We ran PBEsol on silver indium telluride (AgInTe2) (space group C2/m) and found that its lattice constant a is 7.264 Å, its lattice constant b is 4.219 Å, its lattice constant c is 7.220 Å, its density is 7.615 g/cm³, its mean distance to the nearest neighbour is 2.935 Å and its mean distance from Te to its 6 nearest neighbours is 2.966 Å. Experiment gives AgInTe2 (chalcopyrite, I-42d) a density of 6.12 g/cm³ (X-ray).